Calculated properties

orthorhombic CuAgZn6 intermetallic [Pmm2, #25]
functional: r²SCAN
remark: metallic, and in good metals electrons carry most of the heat
Pugh ratio (K/G): 2.19
compressional wave velocity: 4.56 km s⁻¹
shear-wave speed c_s: 2.43 km s⁻¹
mean sound velocity v_m: 2.71 km s⁻¹
Debye temperature θ_D: 335 K
amorphous limit of the lattice thermal conductivity: 0.90 W/(m·K)

Pd4Cu5Al [P-1]
functional: r²SCAN
remark: metallic, and in good metals electrons carry most of the heat
Pugh ratio (K/G): 3.14
compressional wave velocity: 4.99 km s⁻¹
shear-wave speed c_s: 2.36 km s⁻¹
mean sound velocity v_m: 2.65 km s⁻¹
Debye temperature θ_D: 336 K
amorphous limit of the lattice thermal conductivity: 0.97 W/(m·K)

tetragonal Ba2RhZn4 intermetallic [I4/mmm, #139]
functional: r²SCAN
remark: metallic, and in good metals electrons carry most of the heat
Pugh ratio (K/G): 2.71
compressional wave velocity: 3.28 km s⁻¹
shear-wave speed c_s: 1.63 km s⁻¹
mean sound velocity v_m: 1.83 km s⁻¹
Debye temperature θ_D: 178 K
amorphous limit of the lattice thermal conductivity: 0.39 W/(m·K)

Ca2RhIrZn [Imm2]
functional: r²SCAN
remark: metallic, and in good metals electrons carry most of the heat
Pugh ratio (K/G): 2.45
compressional wave velocity: 4.31 km s⁻¹
shear-wave speed c_s: 2.22 km s⁻¹
mean sound velocity v_m: 2.48 km s⁻¹
Debye temperature θ_D: 271 K
amorphous limit of the lattice thermal conductivity: 0.65 W/(m·K)

tetragonal BaCu4Sn2 intermetallic [I4/mcm, #140]
functional: r²SCAN
remark: metallic, and in good metals electrons carry most of the heat
Pugh ratio (K/G): 2.16
compressional wave velocity: 4.04 km s⁻¹
shear-wave speed c_s: 2.16 km s⁻¹
mean sound velocity v_m: 2.42 km s⁻¹
Debye temperature θ_D: 268 K
amorphous limit of the lattice thermal conductivity: 0.65 W/(m·K)

tetragonal barium rhodium copper antimonide (BaRhCuSb2) [P4/nmm, #129]
functional: r²SCAN
remark: metallic, and in good metals electrons carry most of the heat
Pugh ratio (K/G): 2.23
compressional wave velocity: 4.01 km s⁻¹
shear-wave speed c_s: 2.12 km s⁻¹
mean sound velocity v_m: 2.37 km s⁻¹
Debye temperature θ_D: 247 K
amorphous limit of the lattice thermal conductivity: 0.56 W/(m·K)

tetragonal Sr8Sb5I [I-4, #82]
functional: r2SCAN+rVV10
Pugh ratio (K/G): 1.56
compressional wave velocity: 3.61 km s⁻¹
shear-wave speed c_s: 2.13 km s⁻¹
mean sound velocity v_m: 2.36 km s⁻¹
Debye temperature θ_D: 213 K
amorphous limit of the lattice thermal conductivity: 0.40 W/(m·K)

BaNiF4 [Cmc21]
functional: r2SCAN+U
Pugh ratio (K/G): 2.06
compressional wave velocity: 4.48 km s⁻¹
shear-wave speed c_s: 2.43 km s⁻¹
mean sound velocity v_m: 2.71 km s⁻¹
Debye temperature θ_D: 330 K
amorphous limit of the lattice thermal conductivity: 0.87 W/(m·K)

monoclinic Sc5Ru intermetallic [C2/m, #12]
functional: r²SCAN
remark: metallic, and in good metals electrons carry most of the heat
Pugh ratio (K/G): 1.75
compressional wave velocity: 5.40 km s⁻¹
shear-wave speed c_s: 3.08 km s⁻¹
mean sound velocity v_m: 3.42 km s⁻¹
Debye temperature θ_D: 362 K
amorphous limit of the lattice thermal conductivity: 0.81 W/(m·K)

tetragonal Ca2Pd3AuAl4 intermetallic [P-4m2, #115]
functional: r²SCAN
remark: metallic, and in good metals electrons carry most of the heat
Pugh ratio (K/G): 4.70
compressional wave velocity: 4.42 km s⁻¹
shear-wave speed c_s: 1.80 km s⁻¹
mean sound velocity v_m: 2.04 km s⁻¹
Debye temperature θ_D: 226 K
amorphous limit of the lattice thermal conductivity: 0.62 W/(m·K)

cubic cobalt zirconium bromide (CoZr6Br15) [Im-3m, #229]
functional: r2SCAN+rVV10
Pugh ratio (K/G): 1.48
compressional wave velocity: 3.58 km s⁻¹
shear-wave speed c_s: 2.13 km s⁻¹
mean sound velocity v_m: 2.36 km s⁻¹
Debye temperature θ_D: 233 K
amorphous limit of the lattice thermal conductivity: 0.48 W/(m·K)

triclinic VSe2F5 [P-1, #2]
functional: r2SCAN+U+rVV10
Pugh ratio (K/G): 1.67
compressional wave velocity: 3.99 km s⁻¹
shear-wave speed c_s: 2.30 km s⁻¹
mean sound velocity v_m: 2.56 km s⁻¹
Debye temperature θ_D: 304 K
amorphous limit of the lattice thermal conductivity: 0.76 W/(m·K)